Simulation summary

Li2LaYSe4 in P2/m by r2SCAN+D3(BJ) (remark: doubtful: it includes the strain energy of another functional's geometry) => ΔEf -1.98 eV/atom
LuAuSSe in R-3m by PBEsol => ΔEf -1.03 eV/atom
TiV3 in P4/nmm by HSE06 => ΔEf 0.05 eV/atom
Al4AsBi3 in R3m by optPBE-vdW => ΔEf -0.09 eV/atom
SnSiSe3 in R-3 by r2SCAN (remark: doubtful: it relaxed to a cell whose proportions differ from the given one's by over 8%) => ΔEf -0.28 eV/atom
TlCdFI2 in P2_1/m by r2SCAN+rVV10 (remark: doubtful: it relaxed to a cell whose proportions differ from the given one's by over 8%) => ΔEf -1.37 eV/atom
Sc2Co3Pt in R-3m by HSE06 => ΔEf -0.68 eV/atom
Zr2GaN in R3m by HSE06 (remark: doubtful: it includes the strain energy of another functional's geometry) => ΔEf -1.23 eV/atom
NbMnFeSn in F-43m by r2SCAN => ΔEf 0.10 eV/atom
Rb2AuH5 in I4mm by PET-OMAD-S (machine-learned potential) => ΔEf -0.19 eV/atom
CoNi3Ag2 in P2/m by PBEsol => ΔEf 0.25 eV/atom
Fe4Co2Al3Si3 in Imm2 by LDA (remark: doubtful: it includes the strain energy of another functional's geometry) => ΔEf -0.58 eV/atom
Ca2CdI6 in C2/m by LDA => ΔEf -1.68 eV/atom
ordered Ga0.2Al0.8Sb0.4As0.6 in R3m by PBEsol => ΔEf -0.26 eV/atom
Ba4Cd2Sb3P in Cm by PET-MAD-S 1.6 (machine-learned potential) => ΔEf -1.07 eV/atom
Ca2SrTi2O7 in I4/mmm by r2SCAN (remark: doubtful: two programs disagree under PBEsol) => ΔEf -3.40 eV/atom
AlScN2 in C2/m by SevenNet-0 (machine-learned potential) => ΔEf -1.50 eV/atom
In2Sb2SeSTe4 in P2/m by rev-vdW-DF2 (remark: doubtful: it includes the strain energy of another functional's geometry) => ΔEf -0.25 eV/atom
Mg2BC2 in I4/mmm by MS1 => ΔEf 0.14 eV/atom
K2HfRuO6 in Fm-3m by SevenNet-0 (machine-learned potential) => ΔEf -1.98 eV/atom
Ag2HgGeS4 in I-42m by r2SCAN => ΔEf -0.31 eV/atom
ordered ReS0.5Se1.5 in P-3m1 by LDA (remark: doubtful: it includes the strain energy of another functional's geometry) => ΔEf -0.15 eV/atom
BaPt in R-3m by PET-OMat-S (machine-learned potential) => ΔEf -0.65 eV/atom
Nb3Mo3CuAl in R3 by HSE06 => ΔEf -0.03 eV/atom
ordered Mg0.625Cd0.125Zn0.25O in P4/mmm by HSE06 => ΔEf -2.22 eV/atom
ordered SnS1.25Te0.75 in P3m1 by optB88-vdW (remark: doubtful: it includes the strain energy of another functional's geometry) => ΔEf -0.32 eV/atom
Ca3Se2Te in P-3m1 by PBEsol => ΔEf -1.90 eV/atom
SrZrN2 in R-3m by PET-MAD-S 1.6 (machine-learned potential) => ΔEf -1.60 eV/atom
fluorite-type stannic oxide by SevenNet-l3i5 (machine-learned potential) => ΔEf -1.40 eV/atom [experiment: SnO2 (rutile, P42/mnm): formation enthalpy = -580 kJ/mol]
SrHg2Sn2 in I4/mmm by PET-OMAD-S (machine-learned potential) => ΔEf -0.41 eV/atom
Y2Sc2CAs2 in I4/mmm by PET-OMAD-S (machine-learned potential) => ΔEf -1.14 eV/atom
MoSeTe in Pm by LAK (remark: doubtful: it includes the strain energy of another functional's geometry) => ΔEf -0.41 eV/atom